Calculated properties

MnNbF₆(110) slab (No. 2), F-terminated, with 2 F beneath by r2SCAN+U => moment within spheres of topmost atoms (Mn) 4.16 μB, moment within spheres of topmost atoms (Nb) 0.42 μB
SnVSbO₆(110) slab (No. 102), terminated by 3 O, with Sn₂V₂Sb₂O₆ beneath by r2SCAN+U => moment within spheres of topmost atoms (V) 0.80 μB
Ti5NbBi2 (P-4m2), (001) surface, ending in half a plane of Ti over Bi by r2SCAN => moment within spheres of topmost atoms (Ti) 1.05 μB
Mn2Ge (P63/mmc), (11-20) surface, ending in Mn2Ge over Mn2Ge by r2SCAN => moment within spheres of topmost atoms (Mn) 3.93 μB
MnTiO₄(101̄) slab (No. 14), terminated by 2 O, with MnTi beneath by r2SCAN+U => moment within spheres of topmost atoms (Mn) 2.47 μB
Gd₈Sn₃O₈(205̄) slab (No. 12), terminated by 2 O, with O beneath by r2SCAN => moment within spheres of topmost atoms (Gd) 6.84 μB
Sr₂Ni(SeO₃)₃(11̄0) slab (No. 2), O-terminated, with SeO beneath by r2SCAN+U => moment within spheres of topmost atoms (Ni) 1.67 μB
Ca₆FeN₅(101̄2) slab (No. 193), Ca-terminated, with N, Ca, N, Ca and Fe beneath by r2SCAN => moment within spheres of topmost atoms (Fe) 2.13 μB
EuPt₄In(100) slab (No. 216), terminated by half a layer of Eu, with 2 Pt beneath by r2SCAN => moment within spheres of topmost atoms (Eu) 6.72 μB
MnFe3 (P63/mmc), (10-10) surface, ending in MnFe over 2 Fe by r2SCAN => moment within spheres of topmost atoms (Mn) 4.18 μB, moment within spheres of topmost atoms (Fe) 2.91 μB
HoFe₂Ge₂(103) slab (No. 139), Fe-terminated, with Ge beneath by r2SCAN (remark: 4f moments left out) => moment within spheres of topmost atoms (Fe) 2.71 μB
ScVPt₂Sn₂(010) slab (No. 31), ScSn-terminated, with Pt beneath by r2SCAN => moment within spheres of topmost atoms (V) 1.78 μB
FeCoGe4 (Cmmm), (110) surface, ending in half a plane of Co over Ge by r2SCAN => moment within spheres of topmost atoms (Co) 1.02 μB, moment within spheres of topmost atoms (Fe) 1.09 μB
DyCr2Si2 (I4/mmm), (103) surface, ending in Cr over Si by r2SCAN (remark: 4f moments left out) => moment within spheres of topmost atoms (Cr) 3.38 μB
Rb₈Fe₂O₇(100) slab (No. 14), O-terminated, with Rb beneath by r2SCAN+U => moment within spheres of topmost atoms (Fe) 3.62 μB
BaYFe₂O₅(102) slab (No. 123), terminated by half a layer of O, with O and O beneath by r2SCAN+U => moment within spheres of topmost atoms (Fe) 3.24 μB
Sr3ScCrO6 (R-3c), (10-11) surface, ending in half a plane of Cr over O by r2SCAN+U => moment within spheres of topmost atoms (Cr) 2.04 μB
GdCoSi(001) slab (No. 129), Gd-terminated, with Si beneath by r2SCAN => moment within spheres of topmost atoms (Gd) 7.12 μB
Gd₂HfO₅(100) slab (No. 63), Gd₂HfO₅-terminated, with Gd₂HfO₅ beneath by r2SCAN => moment within spheres of topmost atoms (Gd) 6.81 μB
ScCoP(101) slab (No. 62), ScP-terminated, with Sc beneath by r2SCAN => moment within spheres of topmost atoms (Co) 0.71 μB
copper selenate(001) slab (No. 11), terminated by O (out of SeO), with Se (out of SeO) and 2 O beneath by r2SCAN => moment within spheres of topmost atoms (Cu) 0.67 μB
K₆MnS₄(101̄0) slab (No. 186), K-terminated, with 2 K beneath by r2SCAN+rVV10 => moment within spheres of topmost atoms (Mn) 4.19 μB
V3Mn2Ru (P4/mmm), (001) surface, ending in half a plane of Ru over V by r2SCAN => moment within spheres of topmost atoms (Ru) 0.91 μB, moment within spheres of topmost atoms (V) 1.57 μB, moment within spheres of topmost atoms (Mn) 2.95 μB
TiV₂N(101) slab (No. 129), TiV-terminated, with N beneath by r2SCAN => moment within spheres of topmost atoms (V) 1.61 μB